DFT results

Sr3Al3N5 (P-1) / r2SCAN meta-GGA / energy above hull 0.0 meV/atom / cohesive energy 4.94 eV/atom / density 4.26 g/cm³
Na2SrCeTe4 (P2/m) / r2SCAN+rVV10 shifted to the HSE06 gap / theoretical onset above band gap 0.38 eV / onset of direct absorption at 10 per μm 1.85 eV / direct absorption at 589 nm 27 per μm / efficiency of an ideal solar cell 0.5 μm thick by direct absorption 22.7 %
SrPd4BiAs2 (P4/mmm) / r2SCAN meta-GGA / interband ε2 (0.5 eV) 52 / interband ε2 (0.75 eV) 28 / interband ε2 (1 eV) 23 / interband ε2 (1.25 eV) 16 / interband ε2 (1.5 eV) 13 / interband ε2 (2 eV) 10
KLuSiS4 (P21) / r2SCAN meta-GGA / mean Bader charge (K) 0.86 e / mean Bader charge (Lu) 2.03 e / mean Bader charge (Si) 2.72 e / mean Bader charge (S) -1.40 e
C4H6O2N2 (Pc) / r2SCAN+rVV10 / mean Bader charge (C) 0.89 e / mean Bader charge (H) 0.25 e / mean Bader charge (O) -1.22 e / mean Bader charge (N) -1.32 e
MoRuRhPt (Pmmm) / r2SCAN meta-GGA / unscreened plasma energy of free electrons 6.11 eV / least unscreened plasma energy over polarisations 6.04 eV / lowest plasmon 9.52 eV / plasmonic quality −ε1/ε2 at 633 nm 0.15 / sunlight absorbed by an opaque piece 28 % / daylight through a 10 nm film 8 %
Mn6(PO4)4·H2O (Cc) / r2SCAN+U / Curie Weiss temperature -45 K
In12Sn3Bi (P4/mmm) / r2SCAN meta-GGA / reflectance (450 nm) 86 % / reflectance (550 nm) 86 % / reflectance (633 nm) 84 % / reflectance (650 nm) 84 %
CoSn3(PO4)4 (Pm) / r2SCAN+U / field gradient Vzz (Co) 8.68 ×10²¹ V/m² / field gradient's asymmetry (Co) 0.34 / quadrupole coupling size (Co) 88.1 MHz / highest NQR line (Co) 18.7 MHz
Cs2Mn(AsO4)(CO3) (P2_1/m) / HSE06 hybrid DFT / theoretical band gap 3.52 eV
Zn2Ge2As3P (C2) / r2SCAN shifted to the HSE06 gap / refractive index at long wavelengths 3.38 / electronic permittivity 11.4 / refractive index at 589 nm 4.16 / birefringence at long wavelengths 0.042 / birefringence at 589 nm 0.131 / onset of direct absorption at 1 per μm 1.47 eV
LiSrAlF6 (P21/c) / r2SCAN meta-GGA / mean Bader basin volume (Li) 3.1 Å³ / mean Bader basin volume (Sr) 16.5 Å³ / mean Bader basin volume (Al) 3.0 Å³ / mean Bader basin volume (F) 14.1 Å³